We ran PET-OMat-S (machine-learned potential) on monoclinic La4Se3S3 in Pm, #6 (1/1 superlattice) and found that its volume is 29.0 Å³ per atom.

We ran DFT (PBEsol) on hexagonal lutetium scandium copper silicide LuScCu2Si2 in P-6m2, #187 (2/2 superlattice) and found that its density of states within about 0.4 eV of the Fermi energy is 0.417 states/eV per atom.

When orthorhombic Mo-W-Cr-Ni compound MoWCr2Ni2 in Imm2, #44 (1/1 superlattice) is calculated with PET-OMat-S (machine-learned potential), the θD from the mean sound velocity is 433.2 K.

We ran r²SCAN+rVV10 on orthorhombic Y-Zr-Co-Al compound YZrCo2Al in Imm2, #44 and found that its calculated band gap is 0.00 eV.

We ran PET-OMat-S (machine-learned potential) on tetragonal yttrium cobalt iron silicide YCoFeSi2 in I-4m2, #119 and found that its volume is 14.8 Å³ per atom.

When cubic discandium carbide in Fd-3m, #227 is calculated with AM05, the density of states within about 0.4 eV of the Fermi energy is 0.793 states/eV per atom.

When tetragonal Cr-Ni compound CrNi3 in P4/mmm, #123 is calculated with vdW-DF-cx, the calculated band gap is 0.00 eV.

We ran r²SCAN+rVV10 on NiAs-type titanium monosulphide and found that its density of states within about 0.4 eV of the Fermi energy is 0.583 states/eV per atom.

We ran r2SCAN meta-GGA on tetragonal yttrium scandium nitride YScN2 in P4/mmm, #123 (3/3 superlattice) and found that its volume is 13.2 Å³ per atom.

When trigonal MoCrCN in P-3m1, #164 is calculated with PBEsol+DMFT, the largest screened d-shell local moment in the paramagnetic phase is 0.120 Bohr magnetons, the maximum instantaneous local moment of a d shell is 1.868 Bohr magnetons and the quasiparticle mass enhancement 1/Z is 1.162.

We ran r2SCAN meta-GGA on hexagonal Y-Lu compound YLu in P-6m2, #187 (3/3 superlattice) and found that its density of states within about 0.4 eV of the Fermi energy is 1.552 states/eV per atom.

We ran rev-vdW-DF2 on an isolated sheet of ZrSeHI (parallel bilayer, Se-on-Zr stacking) (remark: doubtful) and found that its IP is 3.24 eV.

We ran DFT (PBEsol) on monoclinic Mo2SiP in P21/c, #14 (2/2 superlattice) and found that its volume is 14.4 Å³ per atom.

We ran HSE06 hybrid DFT on Ni2Ga2Al in P-3m1 and found that its formation enthalpy is -0.56 eV per atom.

When trigonal aluminum gallium nitride AlGaN2 in P3m1, #156 (2/2 superlattice) is calculated with r2SCAN meta-GGA, the effective mass of electrons is 0.25 mₑ.

We ran DFT (PBEsol) on rhombohedral CrCu2SbTe4 in R-3m, #166 (1/1 superlattice) and found that its volume is 29.8 Å³ per atom.

When orthorhombic Hf-Mn-Ni compound Hf2MnNi2 in Immm, #71 is calculated with r2SCAN meta-GGA, the lattice constant a is 4.032 angstrom, the length of lattice vector b is 5.130 angstrom, the unit cell dimension c is 7.574 angstrom, the mass density is 11.22 g/cm³, the average nearest-neighbour interatomic distance is 2.490 angstrom and the average distance between Hf and its 15 nearest neighbours is 2.995 angstrom.

When orthorhombic Hf-Ta-W-Ru compound Hf2Ta2WRu in Pmm2, #25 (2/2 superlattice) is calculated with OFR2 (remark: doubtful: it includes the strain energy of another functional's geometry), the formation enthalpy is -0.18 eV per atom.

We ran PET-OMAD-S (machine-learned potential) on hexagonal NbHfCS in P-6m2, #187 and found that its formation enthalpy is -1.19 eV per atom.

We ran DFT (PBEsol) on tetragonal Ti-Nb-Mo-Co compound Ti2Nb2MoCo3 in P4/mmm, #123 (4/4 superlattice) and found that its density of states within about 0.4 eV of the Fermi energy is 1.028 states/eV per atom, its spin polarisation near the Fermi level is 2.33 % and its highest spin magnetic moment among all atomic sites is 1.366 Bohr magnetons.

We ran r2SCAN meta-GGA on orthorhombic palladium silver selenide PdAg2Se in Cmcm, #63 and found that its lattice constant a is 8.158 angstrom, its length of lattice vector b is 6.233 angstrom, its unit cell dimension c is 5.839 angstrom, its mass density is 8.974 g/cm³, its average nearest-neighbour interatomic distance is 2.552 angstrom and its average distance between Ag and its 13 nearest neighbours is 3.085 angstrom.

When monoclinic copper aluminum gallium oxide Cu2AlGaO4 in P2/m, #10 (1/1 superlattice) is calculated with DFT (PBEsol), the Hill shear modulus is 71.96 GPa, the polycrystalline Young's modulus (Hill) is 189.8 GPa, the ν (Hill average) is 0.319, the polycrystalline longitudinal sound velocity is 6.865 km/s, the isotropic aggregate VS is 3.540 km/s and the θD from the mean sound velocity is 540.6 K.

We ran r²SCAN+D4 on tetragonal K2BrCl in P4/mmm, #123 (1/1 superlattice) and found that its static dielectric constant is 5.0.

When tetragonal ruthenium nickel aluminum carbide Ru2Ni4Al2C in P4/mmm, #123 is calculated with SCAN+rVV10, the formation enthalpy is -0.32 eV per atom.